DFT results

r2SCAN meta-GGA gives the La-Mg-Cu compound La2MgCu (space group P4/mmm, tetragonal) a formation energy per atom of -0.11 eV/atom. r2SCAN meta-GGA predicts that VNbGeC (space group P-3m1, trigonal) has a formation energy per atom of -0.53 eV/atom.